DFT results

Task: estimate the HSE06 result for Sc3S2 (#166) (+4.5% shear, axes [11-20] and [0001]).
Answer: electronic density of states near the Fermi level (within about 0.2 eV) 0.585 states/eV per atom, strain-induced change in total energy 7.402 meV per atom and shearing stress (τ) 2.687 GPa

Q: What does mBEEF give for ordered Ga0.5Al0.5O (#166)?
A: The electronic density of states near the Fermi level (within about 0.2 eV) is 0.023 states/eV per atom.

Q: What does HSE06 give for NaAu3SnTe4 (#215) (remark: doubtful)?
A: The electronic density of states near the Fermi level (within about 0.2 eV) is 0.245 states/eV per atom.

Q: What does r2SCAN-L give for YAg5 (#216)?
A: The electronic density of states near the Fermi level (within about 0.2 eV) is 0.595 states/eV per atom.

Task: estimate the r2SCAN result for ZrOsSn (#189).
Answer: electronic density of states near the Fermi level (within about 0.2 eV) 0.376 states/eV per atom

Q: What does r2SCAN+SOC give for LaHg3Al (#107) (+1% equibiaxial strain in (001))?
A: The electronic density of states near the Fermi level (within about 0.2 eV) is 0.407 states/eV per atom, the strain-induced change in total energy is 1.420 meV per atom and the average in-plane normal stress (+ tensile, − compressive) is 0.926 GPa.

Task: estimate the LDA result for Zr2Ta2Cu (#139).
Answer: electronic density of states near the Fermi level (within about 0.2 eV) 1.148 states/eV per atom

Task: estimate the HSE06 result for Zr2Ta2CoIrSi4 (C222).
Answer: electronic density of states near the Fermi level (within about 0.2 eV) 0.464 states/eV per atom, spin polarization near EF 16.90 % and maximum local spin moment 1.838 Bohr magnetons

Q: What does HSE06 give for ZrGa2-type TiAl2 (+4.5% shear, axes [100] and [001])?
A: The electronic density of states near the Fermi level (within about 0.2 eV) is 0.291 states/eV per atom, the strain-induced change in total energy is 10.03 meV per atom and the shearing stress (τ) is 4.597 GPa.

Task: estimate the TASK result for Ti2VSi3 (#38) ((100) in-plane biaxial strain of +1.6%, no out-of-plane cell relaxation).
Answer: electronic density of states near the Fermi level (within about 0.2 eV) 0.535 states/eV per atom

Q: What does SOGGA11 give for WMoNiAl (#216) (fixed TaMoNiAl cell)?
A: The electronic density of states near the Fermi level (within about 0.2 eV) is 0.840 states/eV per atom, the mean Fermi velocity ⟨vF⟩ is 3.020 10⁵ m/s and the maximum local spin moment is 0.000 Bohr magnetons.

Q: What does optB86b-vdW give for ZrVGa (#129) (fixed ZrVSi cell)?
A: The electronic density of states near the Fermi level (within about 0.2 eV) is 0.948 states/eV per atom.